## AuAsTe [P-1, triclinic], (001) facet, 12.1 Å thick film
rev-vdW-DF2 results
remark: doubtful: it includes the strain energy of another functional's geometry
γ_surf: 0.36 J/m2

## Y₅SbBi₄ [Immm, orthorhombic], (100) facet, 8.8 Å thick film
DFT-LDA results
remark: doubtful: it includes the strain energy of another functional's geometry
γ_surf: 1.15 J/m2

## KNa2Sb [Fm-3m], (110) surface, 13.6 Å film
vdW-DF-cx results
remark: doubtful: it includes the strain energy of another functional's geometry
γ_surf: 0.52 J/m2

## CsRbTlSb [Imm2, orthorhombic], (100) facet, 4.6 Å thick film
HISS results
remark: doubtful: it includes the strain energy of another functional's geometry
γ_surf: 0.21 J/m2